Calculated properties

formula; space group; system; method; remark; result
amorphous In-Ga oxide (In:Ga = 3:1); -; "O atom (bonded to 3 In and 1 Ga; 2.66 Å from the defect) at an O vacancy holding two H (charge 0; as two H on metals; the missing O was bonded to 2 In and 2 Ga; nearest metals Ga at 1.8 Å, In at 2.3 Å, Ga at 2.5 Å, In at 2.6 Å and Ga at 3.5 Å)"; LAK on r2SCAN geometries; "such values missed their lab check; a learned potential made the glass"; quadrupole coupling C_Q of ¹⁷O -3.98 MHz
amorphous SiO2 with a surface OH density of 4.1 nm⁻²; -; "reaction O-SiH2Me* + H2O → O-SiHMe(OH)* + H2 (co-reactant's ligand exchange; following O-H* + SiH3Me → O-SiH2Me* + H2; the grafted Si is bonded to one O of the surface), cell area 1.45 nm²"; transition-state theory on HSE06-D3(BJ)//r2SCAN+rVV10 with a CCSD(T) cluster correction; "r2SCAN+rVV10 missed its lab check on barriers; one patch of a glass that a learned potential made"; "log10 of the rate of crossing the barrier in s⁻¹ (from the gas at 1 Torr, per free site, 100 °C) -11.5; log10 of the rate of crossing the barrier in s⁻¹ (from the gas at 1 Torr, per free site, 200 °C) -9.1; log10 of the rate of crossing the barrier in s⁻¹ (from the gas at 1 Torr, per free site, 300 °C) -7.4; log10 of the rate of crossing the barrier in s⁻¹ (from the gas at 1 Torr, per free site, 400 °C) -6.3; log10 of the rate constant of crossing the barrier in s⁻¹ (from the adsorbed state, 100 °C) -7.9; log10 of the rate constant of crossing the barrier in s⁻¹ (from the adsorbed state, 200 °C) -4.0"
monoclinic HfO2; P21/c; La on Hf's site next to interstitial Cu, net spin 0 μB at charge 0 and 1 μB at charge -1, in a metastable form at charge 0; r²SCAN; "one charge is never the lowest (negative U); from an extrapolated curve; such barriers missed their lab check, and real ones can be far lower"; "classical capture barrier from the configuration-coordinate curves (electron capture at charge 0) 0.14 eV; Marcus capture barrier (electron capture at charge 0) 0.16 eV"
gaseous BMe(OMe); -; name: methoxo(methyl)boron; binary-encounter-Bethe (BEB) theory on G0W0 levels//ωB97X-D3(BJ); not checked against measurements; "electron-impact ionization rate coefficient (Maxwellian electrons, kT = 2 eV) 3.8e-16 m³/s; electron-impact ionization rate coefficient (Maxwellian electrons, kT = 3 eV) 2.3e-15 m³/s; electron-impact ionization rate coefficient (Maxwellian electrons, kT = 5 eV) 1.3e-14 m³/s; electron-impact ionization rate coefficient (Maxwellian electrons, kT = 10 eV) 6.7e-14 m³/s"
amorphous indium gallium oxide with an atomic In:Ga ratio of 1:2; -; "O atom (bonded to 3 In and 1 Ga; 3.16 Å from the defect) at an O vacancy holding one H (charge +1; as H on metal; the missing O was bonded to 2 Ga; nearest metals Ga at 1.8 Å, Ga at 2.0 Å, Ga at 2.7 Å, In at 3.3 Å and In at 3.6 Å)"; r²SCAN; "not checked against measurements; a learned potential made the glass; without the cell's charged background, about 0.2 eV higher per unit of positive charge; with the core hole its sign may differ"; "initial-state O 1s binding-energy shift (relative to its element's mean in the defect-free film) -0.13 eV; initial-state O 1s binding-energy shift (relative to the same atom without the defect) 0.01 eV"
AlN; -; Pt(Al) center, charge -2, spin 1/2, about C1 symmetry, nucleus: Al with 4 N at 1.82 to 1.90 Å, 3.02 Å from the atom with the most spin; r2SCAN on HSE06 geometries; -; "quadrupole coupling eQVzz/h of ²⁷Al -4.78 MHz; net spin on the atom (in its Voronoi cell) 0.010 electrons"
hydroxylated α-Al2O3(0001), with 15.3 bridging OH per nm²; -; "surface O atom (bonded to H and 2 Al, and to Zr of the adsorbate; level with the adsorbate-free surface's top heavy atom) beside the adsorbed product of the step O-H* + O-ZrCl3* → (O)2ZrCl2* + HCl (earlier: ZrCl4 binds at O-H and loses Cl as HCl), coverage 0.73 per nm²"; r2SCAN on r2SCAN+rVV10 geometries; the product may have lower forms; Bader charge of O (with the core hole, counting its charge) -0.92 e
*HCOOH → *COOH + *H on N(CH3)2*-precovered Mo(110), 4.5 N(CH3)2* nm⁻²; -; supercell area of 1.12 nm²; harmonic transition-state theory on optB88-vdW//rev-vdW-DF2; "the same calculation in rev-vdW-DF2 missed its lab check on clean surfaces' barriers; the layer rearranges into a higher form than its reference, and a lower one may exist"; "log10 of the forward rate constant in s⁻¹ (200 °C) 10.2; log10 of the forward rate constant in s⁻¹ (300 °C) 10.7; log10 of the forward rate constant in s⁻¹ (400 °C) 11.0; log10 of the backward rate constant in s⁻¹ (300 °C, per site at unit coverages) 4.8"
zinc-blende CdTe; F-43m; Sn on Cd's site; r2SCAN+rVV10 with HSE06 band edges; such peaks were too low in GaN; emission peak if radiative (hole capture at charge 0) 0.70 eV
Ru(0001) (clean surface); -; C atom (bonded to 3 H and C) of intact adsorbed HNEtMe, coverage = 0.99/nm2; RPBE ΔSCF on r2SCAN+rVV10 geometries; its lab check passed, but had no case like this; core-level C 1s binding energy (from the Fermi level, calibrated to one measured line) 284.68 eV
amorphous InGaZnO4 with 6.9 OH per nm²; -; "band of the skeletal bend at Al bonded to four O (the lower in wavenumber of 2 such; 4 modes per cell) at the reacting site after the step O-AlMe(OiPr)* + H2O → O-Al(OH)(OiPr)* + CH4 (earlier: AlMe2(OiPr) monomer binds at O-H and loses Me as CH4), 1.2 nm² cell"; GGA-PBEsol; "not checked against measurements; one small patch, and a learned potential made the glass; the product may have lower forms"; infrared intensity (per cell, field normal to the surface) 24 km/mol
cleavage of CH4* into CH3* and H* on CoSi(100) with Co/Si termination and 6.8 preadsorbed CH3 per nm²; -; supercell area of 1.17 nm²; harmonic transition-state theory on optB88-vdW//rev-vdW-DF2; "the same calculation in rev-vdW-DF2 missed its lab check on clean surfaces' barriers; the layer rearranges into a higher form than its reference, and a lower one may exist"; log10 of the backward rate constant in s⁻¹ (300 °C, per site at unit coverages) 11.0
β-Si3N4(0001) slab terminated by 6.0 NH2 and 6.0 NH per square nanometer of surface; -; "Ti atom (in Cl3H5HfN3Ti; bonded to 2 N and 3 Cl, and to N of the surface) of the adsorbed product of the step Hf-N-H* + TiCl4 → Hf-N-TiCl3* + HCl (earlier: HfCl4 binds at N-H and loses Cl as HCl, then NH3 replaces the grafted group's Cl with NH2, releasing HCl (three times)), coverage = 0.67/nm2"; r2SCAN on r2SCAN+rVV10 geometries; "the product may have lower forms; less sure, as electrons probably drifted into a level that the hole pulls down"; "Bader charge of Ti (with the core hole, counting its charge) 1.81 e; adsorbate's gain of Bader electrons with the core hole (which overstates the charge transfer) 0.30"
chlorinated rutile TiO2(110), with 2.6 terminal Cl and 2.6 bridging Cl per nm²; -; "O atom (bonded to H and C; donating an H bond to O) of intact adsorbed HCOOH, coverage = 0.87/nm2"; r2SCAN ΔSCF on r2SCAN+rVV10 geometries; its lab check passed, but had no case like this; "core-level O 1s binding energy (from the vacuum level of the adsorbate-free surface, calibrated to one measured line) 539.83 eV; core-level O 1s binding-energy shift (relative to the substrate's own line) 3.26 eV; initial-state part of the O 1s shift (relative to the substrate's own line) 1.30 eV; final-state (screening) part of the O 1s shift (relative to the substrate's own line) 1.96 eV"
gaseous Ni(CO)2(SMe2); -; name: dicarbonyl(dimethyl sulfide)nickel; binary-encounter-Bethe (BEB) theory on Hartree-Fock orbitals with an ωB97M-V threshold; "not checked against measurements; its ionization threshold is unsure"; "total electron-impact ionization cross section at 8 eV 0.0577 Å²; total electron-impact ionization cross section at 10 eV 0.361 Å²; total electron-impact ionization cross section at 12 eV 0.843 Å²; total electron-impact ionization cross section at 15 eV 1.77 Å²"
Al2O3-on-Al0.25Ga0.75N heterostructure with (0001) substrate orientation; -; "Al atom (bonded to 3 O at 1.79 to 2.00 Å and 1 N at 1.89 Å; 2.2 Å from the defect's centre; 1.1 Å into the amorphous Al2O3 from the interface at the N face (000-1) of Al0.25Ga0.75N) at an O vacancy (charge +2; 1.7 Å into the amorphous Al2O3 from the interface at the N face (000-1) of Al0.25Ga0.75N) in a stack"; HSE06 ΔSCF; "atoms' shifts narrowly missed their lab check; one small model of the interface; the glass has partly ordered; includes a wider rearrangement of the stack; the frozen core made Al's shifts 12% off in test molecules; includes this model's interface dipole"; core-level Al 2p binding-energy shift (relative to the mean line inside the Al0.25Ga0.75N without the defect) 2.95 eV
elementary step HCN* + * → CH* + N* on NiAl(100) with Al termination; -; -; harmonic transition-state theory on RPBE//rev-vdW-DF2; -; "log10 of the forward rate constant in s⁻¹ (200 °C) -0.8; log10 of the forward rate constant in s⁻¹ (300 °C) 1.6; log10 of the forward rate constant in s⁻¹ (400 °C) 3.4; log10 of the backward rate constant in s⁻¹ (300 °C, per site at unit coverages) -6.4; log10 of the reaction probability per collision from the gas (300 °C) -0.9"
monoclinic ZrO2; P21/c; Hf on Zr's site next to N on O's site, charge 0, spin 1/2, on the O site with 3 Zr at a mean 2.09 Å, about C1 symmetry, nucleus: Zr with 6 O at 2.07 to 2.28 Å and 1 N at 2.12 Å, 2.12 Å from the atom with the most spin; PBEsol on HSE06 geometries; this charge is never the stable one; "quadrupole coupling eQVzz/h of ⁹¹Zr -21.9 MHz; net spin on the atom (in its Voronoi cell) 0.006 electrons"
SiFI2* → SiFI* + I* on the Si/Ti-terminated C54-TiSi2(131) surface (lattice parameters a < b < c); -; -; harmonic transition-state theory on RPBE//rev-vdW-DF2; -; "log10 of the forward rate constant in s⁻¹ (200 °C) 11.9; log10 of the forward rate constant in s⁻¹ (300 °C) 12.0; log10 of the forward rate constant in s⁻¹ (400 °C) 12.1; log10 of the backward rate constant in s⁻¹ (300 °C, per site at unit coverages) 5.6"
tetragonal (P42/nmc) HfO2 with Si on 6.25% of the cation sites and Sn on 6.25% of the cation sites; -; stress-free, one quasi-random Hf28Si2Sn2O64 cell; GGA-PBEsol; "not checked against measurements; the tetragonal cell is distorted, and is tetragonal only on average"; "shortest edge of the pseudocubic cell 5.030 Å; middle edge of the pseudocubic cell 5.064 Å; longest edge of the pseudocubic cell 5.241 Å"
Si-N bond-breaking reaction in wet etching of silicon nitride by aqueous F⁻ (cluster model SiF3-NHSi(OH)3); -; explicit solvation by 3 further H2O, 1 mol dm⁻³ etchant, by an associative mechanism; B3LYP-D4/C-PCM; "this method missed its lab check; ωB97M-V's Si-N barriers are far below those from measured etch rates"; Gibbs energy rise at 25 °C (between the two points that set ωB97M-V's barrier) 54.0 kJ/mol
reaction ScCp2* → Sc(cyclo[CCHCHCHCH])(Cp)* + H* on Sc/Si-terminated ScSi(010) (axes c < a < b); -; -; harmonic transition-state theory on r2SCAN+rVV10//rev-vdW-DF2; the same calculation in rev-vdW-DF2 missed its lab check on barriers; "log10 of the forward rate constant in s⁻¹ (200 °C) 6.8; log10 of the forward rate constant in s⁻¹ (300 °C) 7.9; log10 of the forward rate constant in s⁻¹ (400 °C) 8.7; log10 of the backward rate constant in s⁻¹ (300 °C, per site at unit coverages) 4.0"
amorphous Ga-Zn oxide (Ga:Zn = 1:5); -; "O atom (bonded to 4 Zn; 2.88 Å from the defect) at an O vacancy (charge +2; the missing O was bonded to 1 Ga and 3 Zn; nearest metals Zn at 2.3 Å, Zn at 2.4 Å, Zn at 2.5 Å, Ga at 3.1 Å and Zn at 3.4 Å)"; LAK on r2SCAN geometries; "such values missed their lab check; a learned potential made the glass; includes a lasting rearrangement of the glass"; quadrupole coupling C_Q of ¹⁷O -0.75 MHz
an extra Pb atom in organosilicate glass (SiCOH) with CH2 as a quarter of its bridges; -; charge 0, mean over cells; PBEsol on r2SCAN geometries; "not checked against measurements; the glass is a bond-switching model; a lower path may be missing"; barrier to migrate 10 Å from its lowest site 1.77 eV
gaseous ZnMeF; -; name: fluoro(methyl)zinc; binary-encounter-Bethe (BEB) theory on G0W0 levels//ωB97X-D3(BJ); not checked against measurements; electron energy at the peak of the ionization cross section 97 eV
tetragonal Al3Ti; I4/mmm; free-standing [110] NW (diameter 0.94 nm), Al3Ti-type (D022), 24 atoms per axial period, composition Al18Ti6; r²SCAN; "not checked against measurements; magnetic here, unlike the bulk, perhaps spuriously"; "excess energy over the bulk crystal (0 K) 0.754 eV/atom; excess energy per nominal surface area (0 K) 1.82 J/m²"
free-standing rock-salt (Fm-3m) MgO(100) slab with 7 cation layers; -; bare 3×3 supercell of 79 Å² with 1 Zn substituting for Mg, dopants at mid-film; PBEsol on r2SCAN+rVV10 geometries; not checked against measurements; "solution energy (taking up wurtzite ZnO and giving off rock-salt MgO) 0.188 eV per Zn; magnitude of the change on doping in the vacuum-level step 0.00 eV"
cubic Mo3Si; Pm-3n; interstitial Fe diffusion; r²SCAN; not checked against measurements; "migration barrier (in all three dimensions) 0.92 eV; solution energy at the highest saddle (against bulk Fe) 6.20 eV"
a Ga vacancy near the interface of SiO2 on the polar faces of GaN; -; 3.3 Å into the GaN from interface 1, the Ga face, (0001), of GaN against SiO2, at a site bonded to 4 N; HSE; "one site in one model; one charge is only metastable; the defect moves or rebonds away from this site; not converged with the cell's size; this method missed its lab check"; "transition level above valence band of GaN (+4/+3) -0.20 eV; transition level below conduction band of GaN (+4/+3) 3.41 eV; transition level above valence band of amorphous SiO2 (+4/+3) 0.82 eV; transition level below conduction band of amorphous SiO2 (+4/+3) 6.65 eV"
gaseous VCl3(OtBu); -; name: (tert-butoxo)trichlorovanadium; ωB97M-V without VV10//ωB97X-D3(BJ); not checked against measurements; mean static electronic polarizability 20.2 Å³
HfSiO4; I41/amd; P on Si's site next to Ti on Hf's site, charge -2, spin 1/2, about C1 symmetry, nucleus: O with 1 Si at 1.62 Å, 1 Ti at 2.11 Å and 1 Hf at 2.21 Å, 2.11 Å from the atom with the most spin; HSE; -; "isotropic ¹⁷O hyperfine coupling a 5.14 MHz; axial ¹⁷O hyperfine coupling b (A∥ = a + 2b) -1.05 MHz; net spin on the atom (in its Voronoi cell) 0.013 electrons; net s spin on the atom (in its PAW sphere) -0.001 electrons; net p spin on the atom (in its PAW sphere) -0.002 electrons"
amorphous In-Ga oxide (In:Ga = 1:1); -; "Ga atom (bonded to 5 O; 2.61 Å from the defect) at an O vacancy with one H 2.4 Å away (charge -1; as H on metal; the missing O was bonded to 1 In and 2 Ga; the metals nearest to the vacant site are Ga at 1.3 Å, In at 1.9 Å, Ga at 2.2 Å, Ga at 3.6 Å and In at 3.6 Å)"; r²SCAN; "such values missed their lab check; a learned potential made the glass; metals trap two of the electrons, and in HSE06 such forms are almost never as stable as charge +1"; "quadrupole coupling C_Q of ⁷¹Ga -20.3 MHz; field-gradient asymmetry η 0.72"